| Formula | Space group | Case | Method | Remark | Result |
|---|---|---|---|---|---|
| Ge3Si3N8 | #174 | S substituting for N (S(N)) (next to 3 Ge), site fraction 1/16 | SevenNet-0+D3(BJ) (machine-learned potential) | - | substitution energy 1.51 eV |
| CaAgCoAs2 | #119 | - | SevenNet-l3i5 (machine-learned potential) | not the ground state | E_form -0.33 eV atom⁻¹ |
| Cd2SeTe | #156 | Bi substituting for Te (Bi(Te)), site fraction 1/9 | PBE | doubtful: it includes the strain energy of another functional's geometry | substitution energy 1.84 eV |
| Sn2GeSe6 | - | neutral Sn vacancy in a sheet, 27-atom cell | PBE | doubtful | CBM depth below vacuum 4.94 eV |
| LaScAs2O8 | I-4m2 | - | r2SCAN | doubtful | hole conductivity effective mass (directional harmonic mean) 1.711 m0 |
| YScIn2N4 | Pmm2 | - | PBEsol | - | static dielectric constant 52.7 |
| Zn3CdTe4 | #221 | - | PBEsol | - | E_form -0.16 eV atom⁻¹ |
| sodium bismuth sulfide(010) slab | #43 | 8.8 Å slab | MACE-MPA-0 (machine-learned potential) | - | specific surface energy 0.27 J/m2 |
| FeTeS | #31 | - | PBEsol | - | length of lattice vector a 3.615 angstrom; length of lattice vector b 4.801 angstrom; cell length c 5.783 angstrom; density ρ 7.131 g/cc; average nearest-neighbour interatomic distance 2.332 angstrom; minimum atomic pair distance r_min 2.262 angstrom |
| Mn2RuPtP2 | Pmn21 | Co substituting for Mn (3-fold site), 25% Co | revPBE | - | DOS near EF (about ±0.4 eV) 0.465 states/eV per atom; spin polarization near EF -24.22 %; total spin moment per cell 10.23 μ_B; largest single-site spin moment (m_max) 3.106 μ_B |
| AuGe2 | - | film, in (311) orientation,, ca. 8 Å thick, outermost germanium exchanged for tin | vdW-DF-cx | - | electron work function 4.46 eV |
| GeSiO4(010) slab | #14 | 6.6 Å slab | HSE06@PBE | - | CBM depth below vacuum 5.21 eV |
| Na3LiB4O8 | #1 | - | SevenNet-l3i5 (machine-learned potential) | - | E_form -2.27 eV atom⁻¹ |
| Ge3C5 | #215 | - | PBE | - | Vickers hardness (empirical model) 26.63 GPa; polycrystalline P-wave velocity 8.902 km s⁻¹; transverse wave speed cT in a polycrystalline solid 5.631 km s⁻¹; Debye temperature from elastic constants 845.7 K |
| HgZnSnSe4 | #82 | - | PET-OMAD-S (machine-learned potential) | - | E_form -0.38 eV atom⁻¹ |
| CsLi2I3 | #71 | - | PBE | - | calculated E_gap 3.68 eV |